Computed values

Crystal	Symmetry	System	Theory	Remark	Defect formation energy [eV]
Ge2Sb4STe7	Pm	neutral Sb vacancy (site 1 of 4), 28-atom cell, chemical potentials of the pure elements	vdW-DF-C09	doubtful: it includes the strain energy of another functional's geometry	1.64
Sc2TeSe	P-6m2	neutral Se antisite on the Te site, 48-atom cell, chemical potentials of the pure elements	r2SCAN+rVV10	-	-0.90